Q: What does LAK give for LaCeIr2Ga6 (Amm2)?
A: The density of states within about 0.4 eV of the Fermi level is 0.915 states/eV per atom.